Fe2CrV3 (P4/mmm, tetragonal) by DFT-r2SCAN => maximum on-site magnetic moment 2.47 μB, magnetisation μ0M 0.22 T, spin polarization ratio at the Fermi energy (absolute value) 2 %